First-principles data

Formula, Space group, Method, Result
Ti₂W₂C₃(311̄) surface, C2/m, r2SCAN meta-GGA, surface energy 1.99 J/m²
NbMo₃, Fm3̄m, r2SCAN meta-GGA, volume 16.1 Å³ per atom